Simulation summary

CrO2 in Pbcn | r²SCAN+U | r2SCAN+U lattice heat capacity per unit volume at 298 K in the harmonic approximation 3.16 MJ/(m³·K)